CaHfSiO5 in C2/c, monoclinic, oxygen vacancy, 4e site at (0, 0.09, 0.25), most favorable growth conditions for the defect; r2SCAN with HSE06 band edges (remark: further charges may be stable); defect formation energy at mid-gap 0.21 eV
Sr3ScP3 in P21/c, La on Sr's site, site 4e at 0.4 0.23 0.92, in the growth that favours it most; r2SCAN+rVV10 with HSE06 band edges (remark: further charges may be stable); defect formation energy at mid-gap 0.33 eV
AgAuIn2O4 in P-6m2, hexagonal, substitutional nitrogen on the oxygen site, 2h position, fractional coordinates 1/3, 2/3, 0.34, decomposition products as atomic reservoirs; r2SCAN with HSE06 band edges (remark: further charges may be stable); defect formation energy at mid-gap 4.63 eV
Ca3Al2Si3O12 garnet, substitutional lanthanum on the calcium site, at the chemical potential limit most favorable to the defect; r2SCAN with HSE06 band edges (remark: further charges may be stable); defect formation energy at mid-gap 0.03 eV